Calculated properties

| Formula | Symmetry | Case | Theory | Result |
|---|---|---|---|---|
| ordered Ge0.5Si0.5O2 | P21/c, monoclinic | -0.5% uniaxial strain along [100] | GGA-PBE | unit-cell parameter a 5.131 Å; cell parameter along the b axis 4.365 Å; lattice parameter c 5.149 Å; density ρ 5.197 g cm⁻³; nearest-neighbor distance averaged over all atoms 1.794 Å; minimum distance from O to its nearest neighbors 1.764 Å |
| ordered Hf0.5Zr0.5O2 | P-4m2, tetragonal | +3% biaxial strain in the (100) plane | r²SCAN | softest optical mode frequency at q = 0 (negative if unstable) -96.83 1/cm; orientationally averaged electronic relative permittivity ε_r,∞ 4.830; n_∞ (orientational average) 2.198 |
| Fe3Pt3PdNi5 intermetallic | Pm, monoclinic | - | GGA-PBE | unit-cell parameter a 5.274 Å; cell parameter along the b axis 3.711 Å; lattice parameter c 8.329 Å; density ρ 12.36 g cm⁻³; nearest-neighbor distance averaged over all atoms 2.538 Å; angle between the a and c axes of the conventional cell 108.2 deg |
| hexagonal La2O3 | P-3m1 | - | PET-OMat-S+D3(BJ) (machine-learned potential) | G_VRH 40.72 GPa; VRH Young's modulus 109.5 GPa; elastic modulus C11 207.4 GPa; elastic modulus C12 124.6 GPa; elastic modulus C13 83.02 GPa; elastic modulus C33 124.8 GPa |